{"formula": "PtYCa2", "sg": "No. 38", "xc": "r2SCAN", "mean Bader charge (Ca) [e]": 1.00, "mean Bader charge (Y) [e]": 0.52, "mean Bader charge (Pt) [e]": -2.53}
{"formula": "Ag3SF", "sg": "No. 14", "xc": "r2SCAN", "mean Bader charge (Ag) [e]": 0.48, "mean Bader charge (S) [e]": -0.66, "mean Bader charge (F) [e]": -0.77}